First-principles data

Within r2SCAN meta-GGA, a neutral vacant Ga site (Va_Ga) (site 3 of 5) in Y3TiGa12 intermetallic [P4/mmm] (32-atom cell) is found to have a mean outward shift of the defect site's first shell of neighbours of -0.048 Å and a largest shift of a host atom of 0.450 Å. Within r2SCAN meta-GGA, a neutral vacant Pt site (Va_Pt) in platinum palladium aluminum germanide PtPd3Al3Ge [R3] (32-atom cell) is found to have a mean outward shift of the defect site's first shell of neighbours of -0.052 Å and a largest shift of a host atom of 0.172 Å. A neutral vacant N site (Va_N) in In4NPAs2 [P-42m] (32-atom cell) was studied in r2SCAN meta-GGA, where its mean outward shift of the defect site's first shell of neighbours equals 0.150 Å and its largest shift of a host atom equals 0.165 Å. A neutral As-on-P antisite (As_P) (site 2 of 2) in GaAl6P4As3 [Imm2] (28-atom cell) was studied in r2SCAN meta-GGA, where its mean outward shift of the defect site's first shell of neighbours equals 0.057 Å and its largest shift of a host atom equals 0.067 Å. Within r2SCAN+rVV10, a neutral vacant Te site (Va_Te) (site 2 of 3) in tungsten molybdenum telluride WMo2Te6 [P-6m2] (36-atom cell) is found to have a mean outward shift of the defect site's first shell of neighbours of -0.102 Å and a largest shift of a host atom of 0.103 Å. Within r2SCAN meta-GGA, a neutral Sr-on-Mg antisite (Sr_Mg) in SrMg2In9 intermetallic [P4/mmm] (24-atom cell) is found to have a mean outward shift of the defect site's first shell of neighbours of 0.079 Å and a largest shift of a host atom of 0.272 Å. A neutral vacant Ba site (Va_Ba) in BaAgGa3 intermetallic [I4mm] (25-atom cell) was studied in r2SCAN meta-GGA, where its mean outward shift of the defect site's first shell of neighbours equals -0.051 Å and its largest shift of a host atom equals 0.151 Å. Within r2SCAN meta-GGA, a neutral Au vacancy in Ti5VAu2 [P-4m2] (32-atom cell) is found to have a mean outward shift of the defect site's first shell of neighbours of 0.007 Å and a largest shift of a host atom of 0.036 Å. Within r2SCAN meta-GGA, a neutral vacant O site (Va_O) (next to 4 Cu) in copper zinc oxide Cu5ZnO8 [F-43m] (28-atom cell) is found to have a mean outward shift of the defect site's first shell of neighbours of 0.133 Å and a largest shift of a host atom of 0.472 Å. Within r2SCAN meta-GGA, a neutral Nb-on-Zr antisite (Nb_Zr) in ZrNbMoIr intermetallic [F-43m] (32-atom cell) is found to have a mean outward shift of the defect site's first shell of neighbours of -0.032 Å and a largest shift of a host atom of 0.043 Å. Within r2SCAN+D3(BJ), a neutral Se vacancy (site 1 of 4) in In3Se2S [P3m1] (48-atom cell) is found to have a mean outward shift of the defect site's first shell of neighbours of -0.253 Å and a largest shift of a host atom of 0.256 Å. A neutral As vacancy (site 2 of 6) in GaAlAs2 [P3m1] (36-atom cell) was studied in r2SCAN meta-GGA, where its mean outward shift of the defect site's first shell of neighbours equals -0.236 Å and its largest shift of a host atom equals 0.274 Å. Within DFT (PBEsol), a neutral vacant Fe site (Va_Fe) in thulium iron copper oxide TmFe4Cu3O12 [Im-3] (40-atom cell) is found to have a mean outward shift of the defect site's first shell of neighbours of 0.106 Å and a largest shift of a host atom of 0.200 Å. A neutral Ru-on-Ni antisite (Ru_Ni) in RuPt2NiAl4 intermetallic [I4/mmm] (32-atom cell) was studied in r2SCAN meta-GGA, where its mean outward shift of the defect site's first shell of neighbours equals 0.006 Å and its largest shift of a host atom equals 0.073 Å. A neutral vacant Zr site (Va_Zr) (site 2 of 4) in Hf3Zr4CN6 [P1] (28-atom cell) was studied in r2SCAN meta-GGA, where its mean outward shift of the defect site's first shell of neighbours equals 0.101 Å and its largest shift of a host atom equals 0.144 Å. A neutral Ga-on-As antisite (Ga_As) in Ga4N2AsSb [P-4m2] (32-atom cell) was studied in r2SCAN meta-GGA, where its mean outward shift of the defect site's first shell of neighbours equals -0.010 Å and its largest shift of a host atom equals 0.075 Å. Within DFT (PBEsol), a neutral Gd-on-Mn antisite in GdMnGe2O7 [Cmme] (44-atom cell) is found to have a mean outward shift of the defect site's first shell of neighbours of 0.268 Å and a largest shift of a host atom of 0.288 Å. Within r2SCAN meta-GGA, a neutral Cr-on-Mn antisite (Cr_Mn) (site 1 of 3) in manganese chromium oxide Mn4CrO8 [C2/m] (26-atom cell) (remark: not the ground state) is found to have a mean outward shift of the defect site's first shell of neighbours of -0.036 Å and a largest shift of a host atom of 0.137 Å. Within r2SCAN meta-GGA, a neutral Ga-on-In antisite (Ga_In) (5-fold site) in Ca2Zn4In3Ga intermetallic [P-4m2] (30-atom cell) is found to have a mean outward shift of the defect site's first shell of neighbours of -0.167 Å and a largest shift of a host atom of 0.189 Å. Within r2SCAN+rVV10, a neutral vacant Se site (Va_Se) in Re2SeTe3 [P-1] (36-atom cell) is found to have a mean outward shift of the defect site's first shell of neighbours of -0.031 Å and a largest shift of a host atom of 0.137 Å. A neutral Te vacancy (site 2 of 3) in Cd4SeTe3 [Pc] (32-atom cell) was studied in DFT (PBEsol), where its mean outward shift of the defect site's first shell of neighbours equals -0.352 Å and its largest shift of a host atom equals 1.020 Å. A neutral N vacancy in Hf3GaN [Cmcm] (30-atom cell) was studied in r2SCAN meta-GGA, where its mean outward shift of the defect site's first shell of neighbours equals 0.035 Å and its largest shift of a host atom equals 0.103 Å. Within r2SCAN meta-GGA, a neutral vacant C site (Va_C) (site 1 of 2) in Zr8In2C3N3 [P-3m1] (48-atom cell) is found to have a mean outward shift of the defect site's first shell of neighbours of 0.093 Å and a largest shift of a host atom of 0.094 Å. Within r2SCAN meta-GGA, a neutral Cu vacancy in Ba2PtCuSb2 [P-6m2] (24-atom cell) is found to have a mean outward shift of the defect site's first shell of neighbours of 0.089 Å and a largest shift of a host atom of 0.089 Å. A neutral Sc-on-Pt antisite (Sc_Pt) (site 2 of 3) in La2ScPt4Ga3 intermetallic [P-4m2] (30-atom cell) was studied in r2SCAN meta-GGA, where its mean outward shift of the defect site's first shell of neighbours equals 0.155 Å and its largest shift of a host atom equals 0.203 Å. Within r2SCAN meta-GGA, a neutral vacant Te site (Va_Te) (site 6 of 8) in beryllium cadmium zinc telluride Be4CdZn3Te8 [P3m1] (48-atom cell) is found to have a mean outward shift of the defect site's first shell of neighbours of -0.422 Å and a largest shift of a host atom of 0.700 Å. Within DFT (PBEsol), a neutral vacant Al site (Va_Al) in samarium aluminum carbide Sm3AlC [Pm-3m] (40-atom cell) is found to have a mean outward shift of the defect site's first shell of neighbours of 0.106 Å and a largest shift of a host atom of 0.106 Å. Within r2SCAN meta-GGA, a neutral Pd-on-Sc antisite (Pd_Sc) in scandium palladium phosphide ScPdP [Pnma] (24-atom cell) is found to have a mean outward shift of the defect site's first shell of neighbours of -0.004 Å and a largest shift of a host atom of 0.126 Å. A neutral S vacancy (site 3 of 6) in Zn7S6Te [R3m] (42-atom cell) was studied in r2SCAN meta-GGA, where its mean outward shift of the defect site's first shell of neighbours equals -0.224 Å and its largest shift of a host atom equals 0.567 Å. Within r2SCAN+rVV10, a neutral Pd-on-Mn antisite (Pd_Mn) in manganese palladium oxide MnPdO4 [C2/m] (36-atom cell) (remark: not the ground state) is found to have a mean outward shift of the defect site's first shell of neighbours of 0.083 Å and a largest shift of a host atom of 0.087 Å. Within r2SCAN meta-GGA, a neutral Pt vacancy (site 3 of 3) in PdPt3Ge2 [Pmc21] (24-atom cell) is found to have a mean outward shift of the defect site's first shell of neighbours of -0.022 Å and a largest shift of a host atom of 0.210 Å. A neutral vacant Ir site (Va_Ir) in iridium boride IrB3 [P-6m2] (72-atom cell) was studied in r2SCAN meta-GGA, where its mean outward shift of the defect site's first shell of neighbours equals -0.043 Å and its largest shift of a host atom equals 0.086 Å.